Simulation summary

With DD-r2SCANH with spin-orbit coupling, we obtain for tetragonal Ca2RbBrF4 in #99 a bandgap difference (lowest direct − fundamental, DD-r2SCANH) of 0.05 eV.
Calculations on inverse spinel cadmium stannate in #74 with DD-r2SCANH with spin-orbit coupling yield a bandgap difference (lowest direct − fundamental, DD-r2SCANH) of 0.03 eV.
With DD-r2SCANH with spin-orbit coupling, we obtain for cubic perovskite barium zirconate a bandgap difference (lowest direct − fundamental, DD-r2SCANH) of 0.23 eV.
With DD-r2SCANH with spin-orbit coupling, we obtain for orthorhombic HgIBr (mercury(II) bromide iodide) in #59 a bandgap difference (lowest direct − fundamental, DD-r2SCANH) of 0.00 eV.
With DD-r2SCANH with spin-orbit coupling, we obtain for KAgTe in P4/nmm a bandgap difference (lowest direct − fundamental, DD-r2SCANH) of 0.00 eV.
With DD-r2SCANH with spin-orbit coupling, we obtain for rhombohedral CuSr2O2I in #166 a bandgap difference (lowest direct − fundamental, DD-r2SCANH) of 0.34 eV.
Calculations on monoclinic TaFr2OF5 in #8 with DD-r2SCANH with spin-orbit coupling yield a bandgap difference (lowest direct − fundamental, DD-r2SCANH) of 0.04 eV.
With DD-r2SCANH with spin-orbit coupling, we obtain for K3Cu3As2 in R-3m a bandgap difference (lowest direct − fundamental, DD-r2SCANH) of 0.00 eV.
With DD-r2SCANH, we obtain for monoclinic magnesium beryllium hydride MgBe2H6 in #5 a bandgap difference (lowest direct − fundamental, DD-r2SCANH) of 0.41 eV.
With DD-r2SCANH with spin-orbit coupling, we obtain for Na2ZnSiO4 in Pc a bandgap difference (lowest direct − fundamental, DD-r2SCANH) of 0.20 eV.
Calculations on tetragonal RbBO4H4 in #82 with DD-r2SCANH with spin-orbit coupling yield a bandgap difference (lowest direct − fundamental, DD-r2SCANH) of 0.25 eV.
Calculations on monoclinic lead titanium oxide PbTi3O7 in #11 with DD-r2SCANH with spin-orbit coupling yield a bandgap difference (lowest direct − fundamental, DD-r2SCANH) of 0.36 eV.
With DD-r2SCANH with spin-orbit coupling, we obtain for monoclinic sodium cadmium selenide Na2CdSe2 in #10 a bandgap difference (lowest direct − fundamental, DD-r2SCANH) of 0.00 eV.
With DD-r2SCANH with spin-orbit coupling, we obtain for trigonal Bi2O2Se (bismuth oxyselenide) in #164 a bandgap difference (lowest direct − fundamental, DD-r2SCANH) of 0.00 eV.
With DD-r2SCANH, we obtain for CrVO4-type aluminium phosphate a bandgap difference (lowest direct − fundamental, DD-r2SCANH) of 0.10 eV.
Calculations on CuGaGeS4 in I-4 with DD-r2SCANH with spin-orbit coupling yield a bandgap difference (lowest direct − fundamental, DD-r2SCANH) of 0.00 eV.
With DD-r2SCANH with spin-orbit coupling, we obtain for trigonal Rh2O3 (rhodium(III) oxide) in #156 a bandgap difference (lowest direct − fundamental, DD-r2SCANH) of 0.00 eV.
With DD-r2SCANH with spin-orbit coupling, we obtain for tetragonal ZnSrAsF in #129 a bandgap difference (lowest direct − fundamental, DD-r2SCANH) of 0.00 eV.
Calculations on orthorhombic Cu2K2GeS4 in #23 with DD-r2SCANH with spin-orbit coupling yield a bandgap difference (lowest direct − fundamental, DD-r2SCANH) of 0.08 eV.
Calculations on tetragonal NbRb2SCl5 in #107 with DD-r2SCANH with spin-orbit coupling yield a bandgap difference (lowest direct − fundamental, DD-r2SCANH) of 0.02 eV.
With DD-r2SCANH with spin-orbit coupling, we obtain for Rb3Al2(PO4)3 in Cmc21 a bandgap difference (lowest direct − fundamental, DD-r2SCANH) of 0.00 eV.
With DD-r2SCANH, we obtain for K2COS2·2H2O in P1 a bandgap difference (lowest direct − fundamental, DD-r2SCANH) of 0.12 eV.
With DD-r2SCANH with spin-orbit coupling, we obtain for tetragonal AgBr (silver bromide) in #131 a bandgap difference (lowest direct − fundamental, DD-r2SCANH) of 0.48 eV.
Calculations on cubic cesium tin trichloride in #221 with DD-r2SCANH with spin-orbit coupling yield a bandgap difference (lowest direct − fundamental, DD-r2SCANH) of 0.00 eV.